First-principles data

compound & symmetry & functional & calculated E$_g$^SOC [eV] \\
\hline
TlPdTeO$_6$ & P$\bar{3}$1c & HSE06 & 0.00 \\
Sc2Ti2Sb2N & I4/mmm & r2SCAN & 0.00 \\
Ag$_2$Te$_2$Se$_3$ & P$\bar{1}$ & HSE06 & 0.00 \\
Hf$_2$TiNi$_2$Pd$_2$As$_4$ & Pm & r2SCAN & 0.00 \\